DFT results

[ωB97X-D3(BJ)] gas-phase reaction WF6 + SiF(OH)(OSiH3)2 → W(OSiF(OSiH3)2)F5 + HF, second reactant: a molecular model of a silanol beside a fluoride; surface modeled: silica: reaction entropy at 298 K and 1 bar = -38.6 J/(mol K), zero-point contribution to the reaction enthalpy = -3.7 kJ/mol